DFT results

formula & symmetry & functional & remark & net spin moment [μB per atom] & measured \\
\hline
LiYGe & P-62m & r2SCAN meta-GGA & - & 0.00 & - \\
K2V3O8 & P4bm & r2SCAN meta-GGA & the magnetic order is undecided & 0.08 & - \\
L21 Co2FeSi & - & r2SCAN meta-GGA & - & 1.50 & saturation moment per atom = 1.49 μB (bulk) \\
Ti4NbN4 & I4/m & r2SCAN meta-GGA & - & 0.00 & - \\